The (010) facet of Cu2CdGeSSe3 in #8 (16.0 Å thick film) was studied in r2SCAN+D3(BJ), where its electron affinity equals 4.59 eV.